Simulation summary

crystal & system & method & remark & result \\
\hline
Mo(110) (clean surface) & C atom (in C6H13S; bonded to 3 H and C) of reacted HexSH (split into C6H13S (on Mo) and H (on Mo)), areal coverage of 0.89 per square nanometer & r²SCAN+rVV10 & other products may be lower & r(C-H) 1.09 Å; r(C-C) 1.52 Å; height z (z = 0 at the top heavy atom of the adsorbate-free surface) 3.7 Å \\
amorphous Al$_{2}$O$_{3}$ with 7.2 OH groups/nm² & C atom (bonded to 3 H and C) of intact adsorbed HNEtMe, areal coverage of 0.90 per square nanometer & r²SCAN+rVV10 & one small patch, and a learned potential made the glass; the surface is metastable, as it has a lower form & r(C-H) 1.09 Å; r(C-C) 1.52 Å; height z (z = 0 at the top heavy atom of the adsorbate-free surface) 2.2 Å \\
bare (110) face of NiAl & C atom (bonded to 3 H and C) of intact adsorbed acetic acid, areal coverage of 1.08 per square nanometer & r²SCAN+rVV10 & at best metastable, as a reacted form is lower & r(C-H) 1.09 Å; r(C-C) 1.49 Å; height z (z = 0 at the top heavy atom of the adsorbate-free surface) 4.5 Å \\
NH$_{2}$/NH-terminated β-Si$_{3}$N$_{4}$(0001) with 6.0 NH$_{2}$ nm⁻² and 6.0 NH nm⁻² & C atom (in C3H12HfN3; bonded to 3 H and C) of the adsorbed product of the step N-Hf(NH2)(NEtMe)2* + NH3 → N-Hf(NH2)2(NEtMe)* + HNEtMe (earlier: Hf(NEtMe)4 binds at N-H and loses NEtMe as HNEtMe, then NH3 replaces the grafted group's NEtMe with NH2, releasing HNEtMe), areal coverage of 0.67 per square nanometer & r²SCAN+rVV10 & the product may have lower forms & r(C-H) 1.09 Å; r(C-C) 1.52 Å; height z (z = 0 at the top heavy atom of the adsorbate-free surface) 2.2 Å \\
Ir(111), with a quarter layer of O in fcc hollows (2×2) & C atom (in C6H15O3Si; bonded to 3 H and C; 5.3 Å above the adsorbate-free surface's top heavy atom; one of 2 alike) of reacted Si(OEt)4 (split into C6H15O3Si (on Ir and O) and C2H5O (on Ir)), coverage 0.98 per nm² & r²SCAN+rVV10 & other products may be lower & r(C-H) 1.09 Å; r(C-C) 1.51 Å \\
α-cristobalite SiO2(101) with 2.4 OSiMe3 and 2.4 OH per nm² & surface C atom (bonded to 3 H, and to C of the adsorbate; 1.2 Å below the adsorbate-free surface's top heavy atom) beside reacted butanal (turned into C5H11O (with CH3 from the slab, on Si)), coverage 0.61 per nm² & r²SCAN+rVV10 & one of several forms of this termination; other products may be lower & r(C-H) 1.09 Å; surface–adsorbate C–C bond distance 1.52 Å \\
F/Si(100)-(2×1) (1 ML, one F per dimer atom) & C atom (in C5H13AlO; bonded to 3 H and C; one of 2 alike) of reacted AlMe2(OiPr) (turned into C5H13AlFO (with F from the slab, on Si)), areal coverage of 0.85 per square nanometer & r²SCAN+rVV10 & other products may be lower & r(C-H) 1.09 Å; r(C-C) 1.51 Å; height z (z = 0 at the top heavy atom of the adsorbate-free surface) 1.6 Å \\
Ru(0001), with a full layer of H in fcc hollows & C atom (in C6H12; bonded to H and 2 C, and to Ru of the surface; C-C 1.49 to 1.53 Å, C-surface Ru 2.17 Å) of reacted 3-hexyne (turned into C6H11 (with H from the slab, on H and Ru)), coverage 0.99 per nm² & r²SCAN+rVV10 & other products may be lower & r(C-H) 1.10 Å; height z (z = 0 at the top heavy atom of the adsorbate-free surface) 2.1 Å \\
gaseous tetrakis(tert-butoxo)titanium (Ti(OtBu)4) & C atom (bonded to 3 H and C; one of 12 alike), isolated molecule & r²SCAN+rVV10 & - & r(C-H) 1.09 Å; r(C-C) 1.52 Å \\
bare monoclinic ZrO2(-111) & C atom (bonded to 3 H and C) of intact adsorbed EtSH, coverage 0.75 per nm² & r²SCAN+rVV10 & - & r(C-H) 1.09 Å; r(C-C) 1.52 Å; height z (z = 0 at the top heavy atom of the adsorbate-free surface) 2.5 Å \\
bare Rh(111) & C atom (in C2H5; bonded to 3 H and C) of the adsorbed product of the step ZnEt2 → ZnEt* + Et*, coverage 1.01 per nm² & r²SCAN+rVV10 & the product may have lower forms & r(C-H) 1.10 Å; r(C-C) 1.51 Å; height z (z = 0 at the top heavy atom of the adsorbate-free surface) 2.8 Å \\
OH-terminated m-HfO$_{2}$($\bar{1}$11) (terminal OH: 2.3 nm⁻², bridging OH: 2.3 nm⁻²) & C atom (in C9H17HfN2O3; bonded to H, 2 C and Hf; C-C 1.38 to 1.42 Å, C-Hf 2.52 Å) of the adsorbed product of the step O-Hf(C5H5)(NMe2)2* + O3 → O-Hf(NMe2)2(C5H5O3)* (earlier: HfCp(NMe2)3 binds at O-H and loses NMe2 as HNMe2), areal coverage of 0.76 per square nanometer & r²SCAN+rVV10 & the product may have lower forms & r(C-H) 1.09 Å; height z (z = 0 at the top heavy atom of the adsorbate-free surface) 3.2 Å \\
adsorbate-free CoSi$_{2}$(111) cut to expose an intact Si-Co-Si sandwich layer & C atom (in C2H5Al; bonded to 2 H, C and Al) of reacted AlEt3 (split into C2H5Al (on Co and Si) and 2 × C2H5 (on Si)), areal coverage of 0.91 per square nanometer & r²SCAN+rVV10 & other products may be lower & r(C-H) 1.10 Å; r(C-C) 1.53 Å; r(C-Al) 1.97 Å; height z (z = 0 at the top heavy atom of the adsorbate-free surface) 3.1 Å \\
adsorbate-free Ge(100) with buckled Ge-Ge dimers in a p(2×2) arrangement & C atom (in CH3; bonded to 3 H, and to Ge of the surface) of reacted AlMe2Cl (split into CH3AlCl (on Ge) and CH3 (on Ge)), areal coverage of 0.78 per square nanometer & r²SCAN+rVV10 & other products may be lower & r(C-H) 1.09 Å; bond length between adsorbate C and surface Ge 1.96 Å; height z (z = 0 at the top heavy atom of the adsorbate-free surface) 1.4 Å \\
bare RuAl(110) & C atom (bonded to H, 2 C and Ru; C-C 1.42 to 1.43 Å, C-Ru 2.22 Å; one of 3 alike) of intact adsorbed Ru(EtCp)2, coverage 1.00 per nm² & r²SCAN+rVV10 & partly dissociated, with a bond stretched by over 18%; at best metastable, as a reacted form is lower & r(C-H) 1.08 Å; height z (z = 0 at the top heavy atom of the adsorbate-free surface) 4.2 Å \\
bare AlN(10-10) & C atom (bonded to H and 2 C; one of 5 alike) of intact adsorbed MgCp2, coverage 1.08 per nm² & r²SCAN+rVV10 & partly dissociated, with a bond stretched by over 18% & r(C-H) 1.07 Å; r(C-C) 1.41 Å; height z (z = 0 at the top heavy atom of the adsorbate-free surface) 2.2 Å \\